Calculated properties

With DFT (r2SCAN), we obtain for SnO2 (P42/mnm) with a substitutional selenium concentration of 1.7×10²¹ cm⁻³ (3.12% of the oxygen positions) (q = 0 dopants in a periodic supercell, undoped-host r2SCAN lattice parameters, site symmetry Cs, scalar-relativistic) (remark: not checked against measurements; another form is close in energy, and other methods may prefer it) a computed second in-gap impurity band from the bottom, centroid E − E_VBM of 0.74 eV, a computed lowest energy of the second-lowest impurity band in the forbidden gap, measured from the valence-band maximum of 0.70 eV, a computed top of the second-lowest impurity band in the band gap, measured from the valence band maximum of 0.78 eV, a filling of the second-lowest impurity band in the gap of 100 %, a second-lowest in-gap impurity-band weight on Se of 44 % and a share on Se's neighbours of the second-lowest impurity band in the gap of 5 %.